Relaxed structures from a DFT study of N on O's site in amorphous In-Ga oxide (In:Ga = 2:1)

They can include metastable forms and reference structures, such as a clean host or a free molecule. Learned potentials proposed many of the starting structures, and made any amorphous part.

A periodic cell (Ga24In48O108), relaxed in r2SCAN:
180
Lattice="13.1454 0 0 0 13.1454 0 0 0 13.1454" pbc="T T T"
Ga 4.771 2.727 0.035
In 7.581 0.805 0.11
Ga 10.752 2.614 0.162
O 11.881 6.02 0.308
O 4.658 6.55 0.473
O 9.674 8.189 0.52
O 3.315 11.726 0.479
In 12.008 12.699 0.585
O 11.305 10.678 0.694
O 9.048 12.623 0.716
O 5.881 12.785 0.747
O 7.017 5.202 0.843
O 2.292 8.675 0.815
O 3.734 1.25 0.941
O 1.492 5.712 0.939
O 7.201 9.889 0.929
O 0.6 0.899 1.001
O 9.063 2.146 0.993
O 6.335 2.334 1.005
In 9.191 10.55 1.029
In 7.935 7.103 1.149
O 3.83 3.933 1.252
In 13.036 4.494 1.421
In 5.427 10.947 1.552
O 0.985 10.919 1.768
O 11.455 3.072 1.945
In 10.921 6.962 1.883
Ga 12.54 9.88 1.899
In 2.281 12.991 1.863
In 7.85 3.659 2.012
O 12.826 8.04 2.061
In 5.273 5.659 2.32
O 4.421 9.354 2.372
In 5.313 1.032 2.466
O 9.249 5.594 2.452
O 11.444 0.037 2.584
In 9.248 0.586 2.577
Ga 2.917 3.649 2.805
O 6.71 7.236 2.788
In 2.403 9.568 2.79
In 12.88 1.659 2.881
O 1.114 3.354 2.91
O 9.3 11.341 3.017
O 4.017 12.509 3.13
O 12.177 5.586 3.154
O 6.234 4.077 3.282
O 9.98 8.127 3.335
O 7.147 0.732 3.409
O 8.985 2.767 3.607
O 11.903 10.252 3.593
O 1.369 0.454 3.746
O 3.938 2.301 3.746
In 10.565 4.119 3.722
O 3.654 5.122 3.672
Ga 0.292 6.903 3.714
O 6.21 11.025 3.662
O 1.881 7.909 3.9
In 5.7 8.759 4.004
Ga 10.911 11.816 4.03
In 8.56 6.881 4.328
O 1.576 10.659 4.528
O 12.014 2.625 4.594
In 8.076 10.868 4.623
Ga 4.661 11.565 4.608
O 9.672 0.221 4.675
Ga 10.9 8.984 4.708
O 1.253 5.686 4.855
O 4.757 7.15 4.889
O 7.629 8.775 4.9
In 5.135 3.791 4.992
Ga 0.811 12.248 4.951
In 7.993 1.624 5.122
Ga 2.982 6.504 5.064
O 12.448 7.827 5.104
O 4.26 9.901 5.205
In 3.046 1.241 5.34
O 9.869 5.302 5.34
O 12.183 12.511 5.322
In 0.375 3.906 5.36
O 10.14 10.603 5.438
O 7.216 5.839 5.494
In 1.053 9.041 5.758
In 11.131 1.131 5.966
O 4.275 12.698 6.021
O 6.823 3.101 6.095
O 9.898 7.988 6.085
O 1.837 2.786 6.298
O 4.119 5.226 6.326
Ga 5.722 6.423 6.402
O 1.666 13.057 6.425
In 11.319 6.506 6.481
O 2.491 7.728 6.535
O 4.437 2.339 6.569
O 9.543 2.468 6.631
O 7.368 10.802 6.569
In 8.248 4.504 6.79
O 12.322 4.756 6.823
O 7.337 0.622 6.935
O 12.633 9.931 7.015
In 8.239 8.933 7.096
In 4 9.119 7.135
O 5.921 8.118 7.218
In 10.928 11.134 7.337
O 12.361 1.949 7.414
Ga 3.105 12.052 7.439
O 2.145 10.41 7.46
Ga 6.025 2.082 7.687
In 3.204 3.917 7.654
O 10.301 13.095 7.701
In 6.397 12.069 7.806
O 6.479 5.428 7.913
In 1.02 1.336 8.004
Ga 8.902 1.27 8.006
In 11.28 3.553 8.22
O 4.584 11.069 8.194
O 9.535 4.779 8.439
Ga 0.638 10.033 8.483
O 9.496 10.14 8.456
O 11.264 6.948 8.552
O 7.598 2.511 8.69
O 2.578 0.059 8.837
O 8.222 7.592 8.755
O 5.434 0.673 8.937
O 4.826 3.277 8.97
O 2.17 5.362 8.966
O 2.098 2.754 9.09
Ga 9.569 6.469 9.205
O 0.721 8.368 9.249
O 3.941 8.509 9.191
In 6.147 7.685 9.259
O 10.092 2.029 9.42
Ga 5.891 4.671 9.477
O 12.94 11.267 9.506
O 7.639 12.194 9.549
In 2.453 7.235 9.754
O 12.467 3.994 9.881
Ga 12.319 7.585 9.915
In 3.73 1.677 10.046
Ga 1.142 4.214 9.988
O 6.387 9.593 10.046
Ga 8.96 10.955 10.016
O 0.089 1.021 10.184
In 11.206 0.563 10.344
O 5.167 6.217 10.301
In 4.393 10.361 10.294
Ga 6.409 0.197 10.497
In 1.356 12.43 10.465
In 8.562 3.029 10.557
O 7.256 4.57 10.696
O 10.462 11.843 10.726
O 11.123 8.716 10.784
O 2.41 10.667 10.835
O 0.003 6.383 11.045
O 9.91 6.394 11.016
O 7.784 1.173 11.277
O 5.222 12.088 11.271
In 11.977 10.488 11.394
O 2.52 0.687 11.608
O 1.839 3.688 11.618
In 11.555 5.006 11.582
O 8.817 9.86 11.577
O 5.057 1.458 11.711
O 2.634 7.061 11.837
Ga 9.6 8.088 11.756
O 9.969 3.665 11.982
O 4.694 4.129 11.968
In 6.172 5.662 12.14
In 6.788 9.409 12.07
In 0.756 1.903 12.156
O 7.476 7.42 12.22
O 0.173 11.947 12.233
O 4.707 9.418 12.365
O 11.337 1.036 12.451
O 0.112 9.211 12.482
Ga 4.235 13.083 12.623
In 2.987 5.092 12.744
O 12.55 3.4 12.788
In 1.764 10.457 12.848
In 0.58 7.297 13.036
Ga 3.762 8.043 13.079
